Formula & Space group & Case & Functional & Remark & Equilibrium vacancy-mechanism diffusion activation energy Q, measured from its lowest-energy site [eV] \\
\hline
Al & Fm-3m, cubic & rhodium impurity atoms dissolved & PBEsol on r2SCAN geometries & the same calculation in r2SCAN missed its lab check on differences between solutes & 2.13 \\